Computed values

* V2S5 (I4/mmm): PET-OMAD-S (machine-learned potential) volume 28.2 Å³/atom